{"formula": "La4CuIn", "sg": "P4/mmm", "xc": "DFT (PBEsol)", "remark": "doubtful: the k-mesh, or the interpolation on it, may be too coarse", "a [Å]": 3.757, "lattice parameter c [Å]": 12.16}
{"formula": "vanadium digermanide (VGe2)", "sg": "I4/mmm", "xc": "r2SCAN meta-GGA", "a [Å]": 3.259, "lattice parameter c [Å]": 8.177, "density [g/cm³]": 7.502, "nearest-neighbor distance averaged over all atoms [Å]": 2.638, "smallest first-neighbour distance of vanadium [Å]": 2.653, "d_max from V to its first coordination shell [Å]": 2.773}